According to TM, ordered Hg0.25Mg0.75Te0.75Se0.25 in Pm, monoclinic has a cell volume per atom of 31.7 Å³/atom.